Computed values

compound  case  theory  remark  Zn 1s binding energy shift in the initial-state approximation, relative to the Zn mean in the pristine film [eV]  initial-state Zn 1s core-level binding energy shift relative to the same atom in the defect-free structure [eV]
a-In-Zn-O (cation ratio In:Zn = 1:2)  Zn atom (bonded to 4 O; 2.43 Å from the defect) at interstitial H (charge -1; as a hydroxyl; nearest metals Zn at 2.4 Å, Zn at 2.4 Å, Zn at 2.4 Å, Zn at 2.4 Å and In at 2.5 Å)  r2SCAN  not checked against measurements; a learned potential made the glass; it may ionize in a larger cell; metals trap two of the electrons, and in HSE06 such forms are almost never as stable as charge +1; without the cell's charged background, about 0.2 eV higher per unit of positive charge; with the core hole its sign may differ  -0.10  0.11
amorphous mixed oxide of indium, gallium and zinc in the atomic proportions 1:3:2  Zn atom (bonded to 5 O; to 4 O without the defect; 3.35 Å from the defect) at an O vacancy holding two H (charge 0; as two H on metals; the missing O was bonded to 2 Ga and 2 Zn; nearest metals Zn at 1.9 Å, Ga at 2.0 Å, Ga at 2.1 Å, Zn at 2.4 Å and Zn at 3.4 Å)  r2SCAN  not checked against measurements; a learned potential made the glass; with the core hole its sign may differ  -0.22  -0.04
amorphous In-Ga-Zn oxide (In:Ga:Zn = 1:1:2)  Zn atom (neighbours O at 1.92, 2.00 and 2.05 Å; H at 1.69 Å; nearest metal Zn at 3.03 Å; 1.69 Å from the defect) at an O vacancy holding one H (charge +1; as H on metal; the missing O was bonded to 1 Ga and 3 Zn; nearest metals Zn at 1.8 Å, Zn at 1.8 Å, Zn at 2.2 Å, Ga at 2.7 Å and Zn at 3.3 Å)  r2SCAN  not checked against measurements; a learned potential made the glass; without the cell's charged background, about 0.2 eV higher per unit of positive charge; with the core hole its sign may differ  0.51  0.66
a-In-Zn-O (cation ratio In:Zn = 1:5)  Zn atom (bonded to 3 O; 3.77 Å from the defect) at an O vacancy holding one H (charge +1; as H on metal; the missing O was bonded to 4 Zn; nearest metals Zn at 1.9 Å, Zn at 2.0 Å, Zn at 2.1 Å, Zn at 2.1 Å and Zn at 3.5 Å)  r2SCAN  not checked against measurements; a learned potential made the glass; without the cell's charged background, about 0.2 eV higher per unit of positive charge; with the core hole its sign may differ  1.14  0.07
amorphous In-Ga-Zn oxide (In:Ga:Zn = 5:1:3)  Zn atom (bonded to 5 O; 2.30 Å from the defect) at interstitial H (charge -1; as a hydroxyl; nearest metals Zn at 2.3 Å, In at 2.6 Å, Ga at 2.8 Å, In at 2.9 Å and Zn at 3.0 Å)  r2SCAN  not checked against measurements; a learned potential made the glass; it may ionize in a larger cell; metals trap two of the electrons, and in HSE06 such forms are almost never as stable as charge +1; without the cell's charged background, about 0.2 eV higher per unit of positive charge; with the core hole its sign may differ  -0.25  -0.13
a-In-Zn-O (cation ratio In:Zn = 1:1)  Zn atom (bonded to 4 O; 2.85 Å from the defect) at an O vacancy (charge +2; the missing O was bonded to 2 In and 2 Zn; nearest metals Zn at 2.4 Å, In at 2.5 Å, Zn at 2.7 Å, In at 2.8 Å and Zn at 2.9 Å)  r2SCAN  not checked against measurements; a learned potential made the glass; without the cell's charged background, about 0.2 eV higher per unit of positive charge; with the core hole its sign may differ  0.01  0.05
a-Ga-Zn-O (cation ratio Ga:Zn = 1:1)  Zn atom (bonded to 4 O; 2.57 Å from the defect) at interstitial H (charge +1; as a hydroxyl; nearest metals Ga at 2.4 Å, Zn at 2.6 Å, Ga at 2.7 Å, Zn at 2.9 Å and Ga at 3.1 Å)  r2SCAN  not checked against measurements; a learned potential made the glass; without the cell's charged background, about 0.2 eV higher per unit of positive charge; with the core hole its sign may differ  0.59  0.34
a-Ga-Zn-O (cation ratio Ga:Zn = 2:1)  Zn atom (bonded to 4 O; 3.22 Å from the defect) at interstitial H (charge -1; as a hydroxyl; nearest metals Ga at 2.5 Å, Ga at 2.5 Å, Ga at 2.6 Å, Ga at 3.0 Å and Ga at 3.1 Å)  r2SCAN  not checked against measurements; a learned potential made the glass; metals trap two of the electrons; includes a lasting rearrangement of the glass; without the cell's charged background, about 0.2 eV higher per unit of positive charge; with the core hole its sign may differ  0.71  0.77
amorphous mixed oxide of indium, gallium and zinc in the atomic proportions 5:1:6  Zn atom (bonded to 3 O; to 4 O without the defect; 3.77 Å from the defect) at interstitial H (charge -1; as a hydroxyl; nearest metals Zn at 2.3 Å, In at 2.5 Å, Ga at 2.8 Å, In at 3.0 Å and Zn at 3.2 Å)  r2SCAN  not checked against measurements; a learned potential made the glass; it may ionize in a larger cell; metals trap two of the electrons, and in HSE06 such forms are almost never as stable as charge +1; includes a lasting rearrangement of the glass; without the cell's charged background, about 0.2 eV higher per unit of positive charge; with the core hole its sign may differ  0.47  0.46
a-Ga-Zn-O (cation ratio Ga:Zn = 1:5)  Zn atom (bonded to 4 O; to 3 O without the defect; 3.91 Å from the defect) at an O vacancy holding two H (charge 0; as two H on metals; the missing O was bonded to 1 Ga and 3 Zn; nearest metals Zn at 1.6 Å, Ga at 2.0 Å, Zn at 2.2 Å, Zn at 2.3 Å and Ga at 3.3 Å)  r2SCAN  not checked against measurements; a learned potential made the glass; with the core hole its sign may differ  0.56  -0.12
amorphous mixed oxide of indium, gallium and zinc in the atomic proportions 3:2:1  Zn atom (bonded to 5 O; 2.75 Å from the defect) at interstitial H (charge -1; as H on metal; nearest metals In at 1.8 Å, Ga at 2.5 Å, Zn at 2.7 Å, In at 3.0 Å and Ga at 3.1 Å)  r2SCAN  not checked against measurements; a learned potential made the glass; usually not the lowest form at this charge; without the cell's charged background, about 0.2 eV higher per unit of positive charge; with the core hole its sign may differ  -0.22  -0.21
amorphous mixed oxide of indium, gallium and zinc in the atomic proportions 2:1:3  Zn atom (bonded to 4 O; 3.25 Å from the defect) at an O vacancy (charge 0; the missing O was bonded to 3 In and 1 Zn; nearest metals In at 2.2 Å, In at 2.3 Å, Zn at 2.4 Å, Zn at 3.2 Å and Zn at 3.2 Å)  r2SCAN  not checked against measurements; a learned potential made the glass; it may ionize in a larger cell; includes a lasting rearrangement of the glass; with the core hole its sign may differ  0.41  0.15
amorphous mixed oxide of indium, gallium and zinc in the atomic proportions 1:3:6  Zn atom (bonded to 4 O; 2.89 Å from the defect) at interstitial H (charge +1; as a hydroxyl; nearest metals Zn at 2.3 Å, Zn at 2.4 Å, Zn at 2.8 Å, Zn at 2.9 Å and In at 2.9 Å)  r2SCAN  not checked against measurements; a learned potential made the glass; without the cell's charged background, about 0.2 eV higher per unit of positive charge; with the core hole its sign may differ  0.15  0.12
a-Ga-Zn-O (cation ratio Ga:Zn = 1:2)  Zn atom (bonded to 4 O; 3.60 Å from the defect) at interstitial H (charge +1; as a hydroxyl; nearest metals Zn at 2.4 Å, Ga at 2.4 Å, Zn at 2.5 Å, Zn at 2.7 Å and Ga at 2.9 Å)  r2SCAN  not checked against measurements; a learned potential made the glass; without the cell's charged background, about 0.2 eV higher per unit of positive charge; with the core hole its sign may differ  0.19  0.09
amorphous In-Zn oxide (In:Zn = 2:1)  Zn atom (bonded to 4 O; 3.62 Å from the defect) at an O vacancy (charge +2; the missing O was bonded to 3 In; nearest metals In at 2.0 Å, In at 2.3 Å, Zn at 3.3 Å, In at 3.3 Å and In at 3.6 Å)  r2SCAN  not checked against measurements; a learned potential made the glass; the structure isn't a minimum in HSE06; includes a lasting rearrangement of the glass; without the cell's charged background, about 0.2 eV higher per unit of positive charge; with the core hole its sign may differ  -0.01  -0.32
amorphous mixed oxide of indium, gallium and zinc in the atomic proportions 2:1:2  Zn atom (bonded to 4 O; 2.69 Å from the defect) at an O vacancy holding one H (charge +1; as H on metal; the missing O was bonded to 1 Ga and 3 Zn; nearest metals Zn at 2.0 Å, Zn at 2.2 Å, Ga at 2.3 Å, Zn at 2.7 Å and Zn at 3.3 Å)  r2SCAN  not checked against measurements; a learned potential made the glass; without the cell's charged background, about 0.2 eV higher per unit of positive charge; with the core hole its sign may differ  0.69  0.52
amorphous mixed oxide of indium, gallium and zinc in the atomic proportions 4:1:1  Zn atom (bonded to 4 O; 3.39 Å from the defect) at an O vacancy (charge +2; the missing O was bonded to 3 In; nearest metals In at 2.3 Å, In at 2.5 Å, In at 2.8 Å, In at 3.0 Å and In at 3.1 Å)  r2SCAN  not checked against measurements; a learned potential made the glass; without the cell's charged background, about 0.2 eV higher per unit of positive charge; with the core hole its sign may differ  0.13  -0.15
a-In-Zn-O (cation ratio In:Zn = 1:3)  Zn atom (neighbours O at 1.92, 1.93, 1.98 and 2.08 Å; nearest metal In at 2.90 Å; 2.21 Å from the defect) at an O vacancy (charge +2; the missing O was bonded to 1 In and 2 Zn; nearest metals Zn at 2.2 Å, In at 2.2 Å, Zn at 2.2 Å, Zn at 2.5 Å and Zn at 2.8 Å)  r2SCAN  not checked against measurements; a learned potential made the glass; without the cell's charged background, about 0.2 eV higher per unit of positive charge; with the core hole its sign may differ  0.18  0.60
amorphous Ga-Zn oxide (Ga:Zn = 5:1)  Zn atom (bonded to 4 O; to 5 O without the defect; 3.60 Å from the defect) at an O vacancy with one H 2.0 Å away (charge -1; as H on metal; the missing O was bonded to 3 Ga; the metals nearest to the vacant site are Ga at 1.2 Å, Ga at 1.5 Å, Ga at 2.9 Å, Ga at 3.3 Å and Ga at 3.5 Å)  r2SCAN  not checked against measurements; a learned potential made the glass; metals trap two of the electrons; includes a lasting rearrangement of the glass; without the cell's charged background, about 0.2 eV higher per unit of positive charge; with the core hole its sign may differ  0.38  0.32
amorphous In-Ga-Zn oxide (In:Ga:Zn = 2:3:1)  Zn atom (bonded to 4 O; 2.89 Å from the defect) at interstitial H (charge -1; as H on metal; nearest metals Zn at 1.7 Å, Ga at 2.0 Å, In at 2.2 Å, In at 2.3 Å and Zn at 2.9 Å)  r2SCAN  not checked against measurements; a learned potential made the glass; usually not the lowest form at this charge; without the cell's charged background, about 0.2 eV higher per unit of positive charge; with the core hole its sign may differ  0.05  0.10
amorphous mixed oxide of indium, gallium and zinc in the atomic proportions 3:1:2  Zn atom (bonded to 4 O; 2.75 Å from the defect) at interstitial H (charge -1; as a hydroxyl; nearest metals Ga at 2.6 Å, In at 2.7 Å, In at 2.7 Å, Zn at 2.8 Å and Zn at 2.8 Å)  r2SCAN  not checked against measurements; a learned potential made the glass; metals trap two of the electrons, and in HSE06 such forms are almost never as stable as charge +1; includes a lasting rearrangement of the glass; without the cell's charged background, about 0.2 eV higher per unit of positive charge; with the core hole its sign may differ  0.24  0.22
amorphous mixed oxide of indium, gallium and zinc in the atomic proportions 4:2:3  Zn atom (bonded to 4 O; 3.64 Å from the defect) at an O vacancy with one H 3.4 Å away (charge -1; as H on metal; the missing O was bonded to 1 In, 1 Ga and 2 Zn; the metals nearest to the vacant site are In at 1.4 Å, In at 2.1 Å, In at 2.1 Å, Zn at 3.0 Å and Ga at 3.4 Å)  r2SCAN  not checked against measurements; a learned potential made the glass; metals trap two of the electrons, and in HSE06 such forms are almost never as stable as charge +1; without the cell's charged background, about 0.2 eV higher per unit of positive charge; with the core hole its sign may differ  0.14  -0.13
amorphous In-Ga-Zn oxide (In:Ga:Zn = 2:1:1)  Zn atom (neighbours O at 1.96, 2.02, 2.03 and 2.29 Å; H at 1.84 Å; nearest metal Ga at 2.88 Å; 1.77 Å from the defect) at an O vacancy holding one H (charge +1; as H on metal; the missing O was bonded to 1 In, 2 Ga and 1 Zn; nearest metals Ga at 1.8 Å, Zn at 1.8 Å, In at 2.2 Å, Ga at 2.9 Å and In at 3.7 Å)  r2SCAN  not checked against measurements; a learned potential made the glass; without the cell's charged background, about 0.2 eV higher per unit of positive charge; with the core hole its sign may differ  0.61  0.28
amorphous mixed oxide of indium, gallium and zinc in the atomic proportions 1:2:1  Zn atom (bonded to 4 O; to 5 O without the defect; 2.38 Å from the defect) at interstitial H (charge -1; as a hydroxyl; nearest metals Zn at 2.3 Å, Zn at 2.4 Å, Ga at 2.6 Å, Zn at 2.8 Å and Ga at 3.1 Å)  r2SCAN  not checked against measurements; a learned potential made the glass; metals trap two of the electrons, and in HSE06 such forms are almost never as stable as charge +1; without the cell's charged background, about 0.2 eV higher per unit of positive charge; with the core hole its sign may differ  0.06  -0.29